ScMg2Sn3 in Cmmm, 119Sn Mössbauer effect by r²SCAN → average isomer shift relative to CaSnO3 or SnO2 2.28 mm/s
Sn6PSe3S2 in C2/m, 119Sn Mössbauer effect by r2SCAN+rVV10 → average isomer shift relative to CaSnO3 or SnO2 3.46 mm/s
MgCu8Sn3 in P3m1, 119Sn Mössbauer effect by r²SCAN → average isomer shift relative to CaSnO3 or SnO2 2.12 mm/s
MgSn in Amm2, 119Sn Mössbauer effect by r²SCAN → average isomer shift relative to CaSnO3 or SnO2 2.55 mm/s
KSn3As3 in Pnma, 119Sn Mössbauer spectrum by r2SCAN+rVV10 → average isomer shift relative to CaSnO3 or SnO2 2.28 mm/s
BaSn4 in I4/mmm, 119Sn Mössbauer effect by r²SCAN → average isomer shift relative to CaSnO3 or SnO2 2.33 mm/s
Sn3Te2Se in C2/c, 119Sn Mössbauer effect by r2SCAN+rVV10 → average isomer shift relative to CaSnO3 or SnO2 3.54 mm/s
Sr2Y3Sn4 in P21/c, 119Sn Mössbauer spectrum by r²SCAN → average isomer shift relative to CaSnO3 or SnO2 1.86 mm/s
CaAuSn in Pnma, 119Sn Mössbauer effect by r²SCAN → average isomer shift relative to CaSnO3 or SnO2 1.85 mm/s
Ta12Sn3Bi in Pmmm, 119Sn Mössbauer effect by r²SCAN → average isomer shift relative to CaSnO3 or SnO2 1.24 mm/s
CuPaSn2S5 in Cmc21, 119Sn Mössbauer spectrum by r2SCAN+rVV10 → average isomer shift relative to CaSnO3 or SnO2 3.54 mm/s
Y4ZnSn3 in Pmm2, 119Sn Mössbauer effect by r²SCAN → average isomer shift relative to CaSnO3 or SnO2 1.84 mm/s
Y2CuSn2 in C2/m, 119Sn Mössbauer effect by r²SCAN → average isomer shift relative to CaSnO3 or SnO2 1.78 mm/s
ZrNi2Sn2 in P4/nmm, 119Sn Mössbauer effect by r²SCAN → average isomer shift relative to CaSnO3 or SnO2 1.53 mm/s
MnPd15Sn4 in P4/mmm, 119Sn Mössbauer effect by r²SCAN → average isomer shift relative to CaSnO3 or SnO2 1.69 mm/s
Ba2Zn3Sn4Ge in P-4m2, 119Sn Mössbauer effect by r²SCAN → average isomer shift relative to CaSnO3 or SnO2 2.11 mm/s
Y2MnSn2 in C2/m, 119Sn Mössbauer effect by r²SCAN → average isomer shift relative to CaSnO3 or SnO2 1.77 mm/s
Sn4AsTe2S in P2/m, 119Sn Mössbauer spectrum by r2SCAN+rVV10 → average isomer shift relative to CaSnO3 or SnO2 3.26 mm/s
InSn4As5 in R3m, 119Sn Mössbauer effect by r2SCAN+rVV10 → average isomer shift relative to CaSnO3 or SnO2 2.35 mm/s
La2NiPt4Sn3 in P-4m2, 119Sn Mössbauer effect by r²SCAN → average isomer shift relative to CaSnO3 or SnO2 1.58 mm/s
Ba3SrSn4O12 in Pmmm, 119Sn Mössbauer effect by r²SCAN → average isomer shift relative to CaSnO3 or SnO2 0.00 mm/s
Y2Pt3AuSn4 in P-4m2, 119Sn Mössbauer effect by r²SCAN → average isomer shift relative to CaSnO3 or SnO2 1.51 mm/s
TbFe6Sn6 in Cmcm, 119Sn Mössbauer effect by r²SCAN → average isomer shift relative to CaSnO3 or SnO2 1.77 mm/s
FeCoSn2 in P2/m, 119Sn Mössbauer effect by r²SCAN → average isomer shift relative to CaSnO3 or SnO2 1.81 mm/s
NiRhSn2 in Pmc21, 119Sn Mössbauer effect by r²SCAN → average isomer shift relative to CaSnO3 or SnO2 1.79 mm/s
LaCoSn2 in Cmcm, 119Sn Mössbauer effect by r²SCAN → average isomer shift relative to CaSnO3 or SnO2 1.95 mm/s